{"formula": "lanthanum gold bismuth antimonide La₃Au₃BiSb₃", "sg": "No. 161", "case": "temperature: 300", "xc": "Boltzmann equation in r2SCAN", "κ_l,avg (300 K, phonon BTE, r2SCAN) [W/m-K]": 1.44, "lattice thermal conductivity along the least conductive direction at 300 K (BTE, r2SCAN) [W/m-K]": 1.40, "anisotropy factor κ_lat(max)/κ_lat(min) at T = 300 K from the BTE with the r2SCAN meta-GGA": 1.09, "average phonon broadening relative to mode frequency at 300 K from the BTE with the r2SCAN functional [%]": 1.62, "off-diagonal fraction κ_OD/κ_L at 300 K (BTE, r2SCAN) [%]": 8.83}
{"formula": "zinc-blende RuC", "case": "non-spin-polarized", "xc": "r2SCAN+rVV10", "cell volume per atom [A^3/atom]": 11.6}
{"formula": "Sr4BeSi3B2O14", "sg": "P1", "xc": "HSE06", "calculated bandgap energy [eV]": 6.54}
{"formula": "Mo2Al2GeSi", "sg": "P4mm", "xc": "r2SCAN", "shear modulus [GPa]": 80, "Young modulus [GPa]": 208}